DFT results

Zr3Ir2RhGa3 (P-62m) by r²SCAN+SOC => mean atomic volume 17.1 Å³/atom
TiMn4In (F-43m) by HSE06 (remark: doubtful) => total magnetic moment per atom 2.32 μ_B/atom